First-principles data

When ScMgNO in Pbcm, #57 (at 4.5 GPa) is calculated with HSE06, the conduction-band effective mass is 0.62 m₀. We ran LDA on Sr2Cu2Cr2TeS5 in Pm (on the lattice of Ba2Cu2Cr2TeS5) and found that its magnetic moment per atom is 0.50 μB per atom.